When HfFeIrAl [#216] is calculated with LDA, the volume is 14.0 Å³ per atom.

When Ga3AlN4 [I-42m] (-3% uniaxial strain along [001]) is calculated with PBEsol, the volume is 11.1 Å³ per atom.